With DFT-PBEsol, we obtain for MgAgInSe$_{3}$ (#8) a formation energy from the elements of -0.64 eV atom⁻¹. With r²SCAN+rVV10, we obtain for cobalt(III) chloride (#148) a formation energy from the elements of -0.93 eV atom⁻¹. Calculations on AlInGa3P5 (Cm) with DFT (LDA) (remark: doubtful: it includes the strain energy of another functional's geometry) yield a formation energy from the elements of -0.39 eV atom⁻¹. With SevenNet-0 (machine-learned potential), we obtain for Ta3Zn2N (P4132) a formation energy from the elements of -0.56 eV atom⁻¹.